r2SCAN predicts that TaGe2 [P6222] has a net spin moment of 0.00 μ_B/atom.